Computed values

Calculations on the band of the Si-O stretch of OH bonded to Si (mixed with the motion of the slab's own bonds; the lower in wavenumber of 2 such; one mode per cell) on α-quartz SiO2(0001) with 9.7 geminal silanols per nm² (supercell cross-section 1.4 nm²) with r2SCAN+rVV10 (remark: not checked against measurements; less sure, as it couples to atoms that were held) yield an infrared intensity per cell for polarization perpendicular to the surface of 430 km/mol. With DFT (PBEsol), we obtain for the band of the bend of GeH bonded to three Si (2 modes per cell) at the reacting site before the step H* + H* → H2(g) (at the two atoms of one dimer (Si-H and Ge-H)) on otherwise clean Si(001)-(2×1) surface (supercell cross-section 2.4 nm²) (remark: not checked against measurements; rough, from few k-points) an in-plane IR intensity per cell (x + y) of 370 km/mol.